Simulation summary

optB86b-vdW on r2SCAN geometries predicts that Sn on the Si site (Sn_{Si}) in WSi2 (I4/mmm) (remark: not checked against measurements; may not be converged with the cell's size) has a heat of solution of tin (references: bulk Sn and bulk Si) of 2.19 eV.

PBEsol on r2SCAN geometries predicts that an extra Ru atom in amorphous SiBCN with 8% H (charge 0, mean over cells' lowest sites) (remark: not checked against measurements; the glass is a bond-switching model; the guest binds to a flaw of the glass in some cells; the glass settled further in some cells) has a solution energy relative to bulk Ru of 0.76 eV and a solution energy relative to a free Ru atom of -7.00 eV.

r2SCAN on r2SCAN+rVV10 geometries gives one H2 molecule in amorphous Si40O70 cell representing SiOₓ at x = 1.75 (lowest-energy interstitial site of one cell, centre 3.07 Å from the nearest pristine host atom, shortest contact with the host H···O 2.85 Å) (remark: not checked against measurements; the glass is a bond-switching model) an insertion energy (from the gas phase, negative when bound) of -0.05 eV.

r2SCAN meta-GGA gives carbon trapped by the aluminum vacancy in RuAl (Pm-3m) (C with 4 Ru and 1 Al neighbors, including vacancy formation, C and Al chemical potentials from diamond and pure Al) (remark: not checked against measurements) a solution energy E_sol excluding zero-point energy of 3.96 eV.

RPBE on rescaled r2SCAN geometries predicts that iodine trapped by the aluminum vacancy in Al3Sc (Pm-3m) (I with 4 Sc and 8 Al neighbors, incl. vacancy formation, μ_I from HI with H2 released, μ_Al from pure Al) (remark: not checked against measurements) has a solution energy E_sol excluding zero-point energy of 3.15 eV and a solution energy including r2SCAN zero-point energy of 3.16 eV.

DD-PBE0 on r2SCAN geometries predicts that an extra Ru atom in hydrogenated amorphous silicon carbonitride (SiCN:H) with 21% H (charge +3, Fermi level at mid-gap, mean over cells' lowest sites) (remark: not checked against measurements; the glass is a bond-switching model; the guest binds to a flaw of the glass in some cells; the glass settled further in some cells) has a solution energy relative to a free Ru atom of -0.60 eV.

RPBE on r2SCAN geometries gives Fe on the Ti site (Fe_{Ti}) in TiSi2 (Fddd) (remark: not checked against measurements) a heat of solution of iron (references: bulk Fe and bulk Ti) of 1.48 eV.

HSE06 on r2SCAN geometries predicts that Ge_i in amorphous SiO2 (q = +3, midgap Fermi level, mean over the most stable site in each supercell) (remark: not checked against measurements; a learned potential made the glass; charge or spin leaves the guest in some cells; an electronic state is unsure; this method may prefer other sites) has a solution energy relative to a free Ge atom of 4.11 eV.

rev-vdW-DF2 on r2SCAN+rVV10 geometries predicts that one Xe atom in borophosphosilicate glass (Si28B6P4O75, B:P:Si = 3:2:14) (lowest-energy interstitial site of one cell, centre 2.95 Å from the nearest pristine host atom, shortest contact with the host Xe···O 3.20 Å) (remark: not checked against measurements; the glass is a bond-switching model) has an insertion energy (from the gas phase, negative when bound) of -0.04 eV.

RPBE on r2SCAN geometries predicts that Na on Si's site in Ti5Si3 (P63/mcm) (remark: not checked against measurements) has a heat of solution of sodium (references: bulk Na and bulk Si) of 5.52 eV.

r2SCAN+rVV10 on r2SCAN geometries gives an added lanthanum atom in amorphous silicon oxycarbide with 9% C and no H (q = +1, midgap Fermi level, mean over the most stable site in each supercell) (remark: not checked against measurements; the glass is a bond-switching model) a solution energy relative to bulk La of -2.26 eV and a solution energy relative to a free La atom of -6.48 eV.

PBEsol on rescaled r2SCAN geometries predicts that chlorine trapped by the ruthenium vacancy in RuSi (Pm-3m) (Cl with 6 Si and 2 Ru neighbors, incl. vacancy formation, μ_Cl from HCl with H2 released, μ_Ru from pure Ru) (remark: not checked against measurements) has a solution energy E_sol excluding zero-point energy of 6.60 eV and a solution energy including r2SCAN zero-point energy of 6.60 eV.

rev-vdW-DF2 on r2SCAN+rVV10 geometries predicts that one CO molecule in a-SiCN:H (21 at.% H, Si46N32C26H28) (lowest-energy interstitial site of one cell, centre 2.15 Å from the nearest pristine host atom, shortest contact with the host O···H 2.08 Å) (remark: not checked against measurements; the glass is a bond-switching model; for the intact gas, which may also react with the glass) has an insertion energy (from the gas phase, negative when bound) of 0.18 eV.

PBEsol on r2SCAN geometries gives Cu_i in amorphous TiN (seeded in the largest open-volume sites and relaxed, site-averaged) (remark: not checked against measurements; a learned potential made the glass; the glass settled further at some sites) a solution energy relative to bulk Cu of 0.96 eV.

rev-vdW-DF2 on r2SCAN+rVV10 geometries gives one NH3 molecule in organosilicate glass (SiCOH) with one methyl group to each Si (modelled as Si22C22O33H66) (at one cell's lowest site, centred 2.28 Å from the nearest atom of the undisturbed glass, closest contact H to H 2.31 Å) (remark: not checked against measurements; the glass is a bond-switching model) an insertion energy (from the gas phase, negative when bound) of -0.38 eV.

r2SCAN+rVV10 on rescaled r2SCAN geometries gives C trapped at a vacancy of Rh in RhAl (Pm-3m) (C next to 4 Al and 1 Rh, including the vacancy's formation, C taken from CH4 with release of H2, removed Rh referred to the pure element) (remark: not checked against measurements) a solution energy E_sol excluding zero-point energy of 6.43 eV and a solution energy including r2SCAN zero-point energy of 5.86 eV.

r2SCAN+rVV10 gives one NH3 molecule in Si42C10O64 model of amorphous silicon oxycarbide containing 9 at.% carbon and no hydrogen (lowest-energy interstitial site of one cell, centre 2.38 Å from the nearest pristine host atom, shortest contact with the host N···Si 1.97 Å) (remark: not checked against measurements; the glass is a bond-switching model; for the intact gas, which may also react with the glass) an insertion energy (from the gas phase, negative when bound) of -1.29 eV and a ZPE correction to E_sol of 0.16 eV.

PBEsol on r2SCAN geometries gives Ni in an interstitial position (Ni_{i}) in WN (Pm-3m) (remark: not checked against measurements) a solution energy of Ni relative to bulk Ni of 1.64 eV.

r2SCAN+rVV10 predicts that one CO molecule in SiO2 (amorphous) (lowest-energy interstitial site of one cell, centre 3.2 Å from the nearest pristine host atom, shortest contact with the host C···O 3.10 Å) (remark: not checked against measurements; a learned potential made the glass) has an insertion energy (from the gas phase, negative when bound) of -0.37 eV and a ZPE correction to E_sol of 0.03 eV.

PBEsol on rescaled r2SCAN geometries gives vacancy-trapped phosphorus in Ru (P6_3/mmc) (P neighboring 12 Ru, incl. vacancy formation, μ_P from P2(g)) (remark: not checked against measurements) a solution energy E_sol excluding zero-point energy of -1.00 eV and a solution energy including r2SCAN zero-point energy of -1.00 eV.

rev-vdW-DF2 on r2SCAN+rVV10 geometries gives one Kr atom in a-SiCN:H (39 at.% H, Si36N22C28H54) (lowest-energy interstitial site of one cell, centre 2.82 Å from the nearest pristine host atom, shortest contact with the host Kr···H 2.85 Å) (remark: not checked against measurements; the glass is a bond-switching model) an insertion energy (from the gas phase, negative when bound) of -0.30 eV.

DD-PBE0 on r2SCAN geometries predicts that an extra Al atom in amorphous MgSiO3 (charge 0, mean over cells' lowest sites) (remark: not checked against measurements; a learned potential made the glass; charge or spin leaves the guest in some cells; an electronic state is unsure; the glass settled further in some cells) has a solution energy relative to a free Al atom of -2.13 eV.

RPBE on r2SCAN geometries gives Ni on the Ta site (Ni_{Ta}) in Ta4N3 (I4/mmm) (ordered alloy, lowest-energy inequivalent site) (remark: not checked against measurements) a heat of solution of nickel (references: bulk Ni and bulk Ta) of 1.21 eV.

r2SCAN on r2SCAN+rVV10 geometries predicts that one CO molecule in amorphous Si4O5N2 (at one cell's lowest site, centred 2.86 Å from the nearest atom of the undisturbed glass, closest contact C to O 2.70 Å) (remark: not checked against measurements; a learned potential made the glass; for the intact gas, which may also react with the glass) has an insertion energy (from the gas phase, negative when bound) of 0.13 eV.

r2SCAN meta-GGA gives an extra Tl atom in hydrogenated amorphous silicon nitride (SiN:H) with 20% H (charge +3, Fermi level at mid-gap, mean over cells' lowest sites) (remark: not checked against measurements; the glass is a bond-switching model; the guest binds to a flaw of the glass in some cells) a solution energy relative to bulk Tl of 4.48 eV and a solution energy relative to a free Tl atom of 2.40 eV.

r2SCAN meta-GGA gives chlorine trapped by the cobalt vacancy in CoAl (Pm-3m) (Cl coordination: 8 Al + 5 Co, incl. E_f of the Co vacancy, μ_Cl from Cl2(g), μ_Co from elemental Co) (remark: not checked against measurements; run without spin, though r2SCAN would give the crystal moments) a solution energy E_sol excluding zero-point energy of 4.82 eV and an E_sol (with ZPE) of 4.84 eV.

r2SCAN meta-GGA gives vacancy-trapped fluorine in Cu (Fm-3m) (F neighboring 12 Cu, incl. vacancy formation, μ_F from F2(g)) (remark: not checked against measurements) a solution energy E_sol excluding zero-point energy of -0.74 eV.

PBEsol on r2SCAN geometries gives an extra Ga atom in FSG dielectric (SiOF) (7% F) (q = +2, midgap Fermi level, mean over the most stable site in each supercell) (remark: not checked against measurements; the glass is a bond-switching model) a solution energy relative to bulk Ga of 4.40 eV and a solution energy relative to a free Ga atom of 1.33 eV.

DD-PBE0 on r2SCAN geometries gives Cu_i in amorphous LaAlO3 (q = +2, midgap Fermi level, mean over the most stable site in each supercell) (remark: not checked against measurements; a learned potential made the glass) a solution energy relative to a free Cu atom of -1.91 eV.

PBEsol on r2SCAN geometries gives Al_i in amorphous TeO2 (q = +1, midgap Fermi level, mean over the most stable site in each supercell) (remark: not checked against measurements; a learned potential made the glass) a solution energy relative to bulk Al of -4.61 eV and a solution energy relative to a free Al atom of -8.42 eV.

optB86b-vdW on r2SCAN geometries gives Ni on the W site (Ni_{W}) in W2C (P-31m) (chemical potentials bounded by the elemental phases or spontaneous vacancy formation, competing compounds not considered) (remark: not checked against measurements) a dissolution energy of Ni from bulk Ni (W-rich) of 0.61 eV and a dissolution energy of Ni from bulk Ni (C-rich) of 0.53 eV.

r2SCAN meta-GGA gives substitutional W (W_{Os}) in Os (P6_3/mmc) (remark: not checked against measurements) a solution energy of W relative to bulk W of -0.31 eV.